PBE0-D3(BJ) predicts that the gas-phase reaction HfEtCl3 → HfHCl3 + C2H4 (remark: not checked against measurements) has a 298 K reaction enthalpy of 152.8 kJ mol⁻¹ and a reaction entropy at 298 K and 1 bar of 140 J/(mol K). optB88-vdW//PBE0-D3(BJ) gives the gas-phase reaction Si2Cl6 → SiCl2SiCl3 + Cl (remark: not checked against measurements) a ΔH<sub>r</sub>(T = 298 K) of 425.2 kJ mol⁻¹.